With HSE06 on r²SCAN geometries, we obtain for an O atom (of a hydroxyl; neighbours Zn at 2.02 Å (which has 4 O), Zn at 2.12 Å (4 O), In at 2.15 Å (5 O); H at 0.978 Å; 0.98 Å from the defect) at interstitial H (charge +1; as a hydroxyl; nearest metals Zn at 2.3 Å, Zn at 2.4 Å, In at 2.6 Å, Zn at 2.7 Å and Ga at 2.9 Å) in InGaZnO4 (amorphous, low density, 4.75 g/cm³) (remark: such values missed their lab check; a learned potential made the glass) a ¹⁷O C_Q of -5.71 MHz and a ηQ of 0.72.
With r²SCAN+rVV10, we obtain for Al,Nb co-doped antipolar orthorhombic Pbca HfO2 with 12.5% Al and 12.5% Nb on the cation sites (stress-free, Hf24Al4Nb4O64 SQS supercell, one configuration) (remark: not checked against measurements) a shortest lattice parameter of the pseudocubic cell of 4.930 Å, an intermediate edge length of the pseudocubic cell of 5.005 Å and a longest pseudocubic lattice parameter of 5.158 Å.
With ωB97M-V/C-PCM//B3LYP-D4, we obtain for the aqueous reaction H2SO4 + Ge(OH)3(OSiH3) → S(O)2(OH)(OGe(OH)3) + SiH3(OH) (undissociated molecules at 1 mol/L in pure water, no explicit solvent) (remark: checked against only a few measurements) a G(products) − G(reactants) at 25 °C of 11.5 kJ/mol.
Calculations on gaseous P(vinyl) (name: vinylphosphorus) with ωB97X-D3(BJ) yield a charge on the P atom from Hirshfeld population analysis (HPA) of 0.11 e and a Hirshfeld partial charge on the CH=CH2 group of -0.11 e.
Calculations on the reaction H2* + Br* → HBr* + H* on Si-terminated C54-TiSi2(111) with rev-vdW-DF2 (remark: not checked against measurements) yield an energy change of the surface reaction, each species adsorbed on its own of 0.71 eV.
With r²SCAN, we obtain for an O atom (bonded to 2 In and 1 Ga; 2.91 Å from the defect) at interstitial H (charge +1; as a hydroxyl; nearest metals Ga at 2.4 Å, In at 2.7 Å, In at 2.7 Å, Ga at 3.0 Å and Zn at 3.3 Å) in amorphous In-Ga-Zn oxide (In:Ga:Zn = 1:3:2) (remark: not checked against measurements; a learned potential made the glass; without the cell's charged background, about 0.2 eV higher per unit of positive charge; with the core hole its sign may differ) an O 1s BE shift (initial state only) vs. mean O BE of the defect-free film of -0.01 eV and an O 1s binding energy shift in the initial-state approximation, relative to the same atom without the defect of 0.35 eV.
Calculations on a Ge dangling bond (backed by two Ge and one O) near the interface of HfO2 on Ge(001) (0.4 Å into the Ge from interface 2, the lower (001) face of Ge against HfO2, total charge 0, reaction: Ge• + H2 → Ge-H + H) with RPBE (remark: one path at one site in one model; the released atom ends up bonded, not free; more than one step, with one saddle converged; not checked against measurements) yield an apparent activation energy relative to the separated neutral dangling bond and gas-phase H2 of 1.23 eV.
Calculations on a Vac(N)-H(i) pair in sinoite (Si2N2O) (charge +1, spin 1/2, about C1 symmetry, nucleus: Si with 1 H at 1.55 Å, 1 O at 1.59 Å and 2 N at 1.69 to 1.71 Å, 3.52 Å from the atom with the most spin, mean of 2 alike) with r²SCAN on HSE06 geometries (remark: this charge is never the stable one) yield a local spin population from Voronoi analysis of 0.113 electrons.
With r²SCAN, we obtain for a Zn atom (bonded to 4 O; 3.39 Å from the defect) at interstitial H (charge -1; as a hydroxyl; nearest metals In at 2.3 Å, Zn at 2.4 Å, Zn at 2.5 Å, Zn at 2.5 Å and Zn at 2.6 Å) in a-InZnO (In:Zn = 1:5) (remark: not checked against measurements; a learned potential made the glass; metals trap two of the electrons, and in HSE06 such forms are almost never as stable as charge +1; without the cell's charged background, about 0.2 eV higher per unit of positive charge; with the core hole its sign may differ) a Zn 1s BE shift (initial state only) vs. mean Zn BE of the defect-free film of -0.13 eV and a Zn 1s binding energy shift in the initial-state approximation, relative to the same atom without the defect of -0.01 eV.
Calculations on amorphous Ir45Ta55 with r²SCAN (remark: not checked against measurements; a learned potential made the glass) yield a density of 18.39 g/cm³ and a rough bulk modulus of 260 GPa.
With harmonic transition-state theory on RPBE//rev-vdW-DF2, we obtain for the reaction Ru(acac)(CO)* → Ru(acac)* + CO* on Ru(10-11) (acac: acetylacetonate) a log10 k_fwd (s⁻¹) at 200 °C of 8.6, a log10 k_fwd (s⁻¹) at 300 °C of 9.4 and a log10 k_fwd (s⁻¹) at 400 °C of 10.0.
With r²SCAN+rVV10, we obtain for a surface O atom (bonded to H and Al, and to Si of the adsorbate; donating 2 H bonds to O; 0.3 Å above the adsorbate-free surface's top heavy atom) beside intact adsorbed SiH2Cl2 on hydroxylated alpha-phase Al2O3 (0001) with 15.3 × 10¹⁴ bridging OH groups per cm² (adsorbate coverage of 0.73 per nm²) (remark: a bond of the surface opens) a d(O–H) of 1.00 Å, a d(O–Al) of 1.98 Å, an O–Si bond length to the adsorbate of 1.74 Å and a minimum hydrogen–acceptor distance in hydrogen bonds donated to oxygen of 1.89 Å.